Simulation summary

With HSE06 on r²SCAN+rVV10 geometries, we obtain for Ge-alloyed anatase TiO2 with 6 Ge on the Ti sublattice per 8 formula units (quasi-random site occupation (one cell), zero-stress geometry) (remark: the same calculation in r2SCAN+rVV10 missed its lab check; these methods wrongly put other TiO2 phases below rutile) a total-energy difference (this phase minus rutile) of 98.0 meV per formula unit.

With r2SCAN, we obtain for an O atom (bonded to 2 In and 1 Ga; 3.62 Å from the defect) at interstitial H (charge +1; as a hydroxyl; nearest metals Ga at 2.4 Å, Ga at 2.5 Å, In at 2.7 Å, Ga at 2.8 Å and Ga at 3.0 Å) in amorphous In-Ga oxide (In:Ga = 1:5) (remark: not checked against measurements; a learned potential made the glass; without the cell's charged background, about 0.2 eV higher per unit of positive charge; with the core hole its sign may differ) an O 1s XPS binding energy shift (initial-state approximation) referenced to the mean of all O sites in the defect-free film of -0.18 eV and an initial-state chemical shift of the O 1s XPS binding energy from the same atom's defect-free value of 0.12 eV.